DFT results

trigonal Al₂GaP₂As (P3m1, No. 156), +3% biaxial (101̄0) strain at constant perpendicular cell length by TASK => calculated VBM–CBM gap 2.1 eV
orthorhombic Sc₂InN₃ (Immm, No. 71), +2.25% [100]/[010] shear strain by PBEsol => mean nearest-neighbour (NN) spacing 2.225 Å, shortest In nearest-neighbour distance 2.270 Å, longest In–neighbour distance in the first coordination sphere 2.330 Å
rock-salt rubidium bromide (Fm3̄m, No. 225), biaxial ε_∥ = +1.5%, (110) plane by r2SCAN => CBM effective mass 0.39 m₀
rhombohedral ScGe₃B₃ (R3m, No. 160) by PBEsol => formation enthalpy 0.4 eV atom⁻¹
tetragonal ordered In₀.₅Ga₂.₅AsN₄ (P4̄2m, No. 111) by PBEsol => formation enthalpy 0.0 eV atom⁻¹
tetragonal ordered AlP₀.₅As₀.₅ (P4̄m2, No. 115) by HSE06@PBE => calculated VBM–CBM gap 1.9 eV
trigonal Ga₂AlP₂As (P3m1, No. 156), at p = 4 GPa by PBEsol => lattice constant a 3.843 Å, unit cell dimension c 9.425 Å, mass per unit volume 4.178 g/cm^3, mean nearest-neighbour (NN) spacing 2.338 Å, shortest As nearest-neighbour distance 2.382 Å, longest As–neighbour distance in the first coordination sphere 2.410 Å
tetragonal HfNb₂CN₂ (I4mm, No. 107) by r2SCAN => DOS within ~0.2 eV of E_F 0.284 states/eV per atom